Computed values

strontium bismuth tantalum oxide (SrBi₂Ta₂O₉) (space group I4/mmm, no. 139); DFT (r2SCAN); computed band gap: 2.67 eV; vs experiment: SrBi2Ta2O9 (Cmc21): band gap = 3.94 eV (photoconductivity)